amorphous InGaZnO4 of low density (5.53 g/cm³), O atom (bonded to 4 In; to 3 In without the defect; 2.91 Å from the defect) at an O vacancy holding one H (charge -1; as H on metal; the missing O was bonded to 1 In, 1 Ga and 1 Zn; nearest metals Zn at 1.8 Å, In at 2.4 Å, Ga at 2.8 Å, In at 2.9 Å and Zn at 3.0 Å) | r2SCAN (remark: not checked against measurements; a learned potential made the glass; metals trap two of the electrons, and in HSE06 such forms are almost never as stable as charge +1; includes a lasting rearrangement of the glass; without the cell's charged background, about 0.2 eV higher per unit of positive charge; with the core hole its sign may differ) | O 1s binding energy shift in the initial-state approximation, relative to the O mean in the pristine film: -0.03 eV | initial-state O 1s core-level shift (CLS) from the same atom's binding energy in the pristine structure: 0.04 eV